DFT results

r2SCAN+D3(BJ) run on MgCaRb2F6 in #225 finished: E_form = -3.7 eV atom⁻¹
optB88-vdW run on Ta2TiRh9 in P-3m1 (remark: doubtful: it includes the strain energy of another functional's geometry) finished: E_form = -0.6 eV atom⁻¹
GGA-PBEsol run on Ni2W3Ta in #42 finished: E_form = 0.0 eV atom⁻¹
LDA run on TaHfC2 in #123 finished: E_form = -0.9 eV atom⁻¹
r2SCAN+rVV10 run on ordered Cd0.2Zn0.8Te in #156 finished: E_form = -0.5 eV atom⁻¹
rVV10 run on Pb2ZnO2Br2 in C2/m finished: E_form = -1.4 eV atom⁻¹
SCAN run on SnHgAg2S2Se2 in #42 (remark: doubtful: it includes the strain energy of another functional's geometry) finished: E_form = -0.3 eV atom⁻¹
HSE run on AuYP in #187 finished: E_form = -1.0 eV atom⁻¹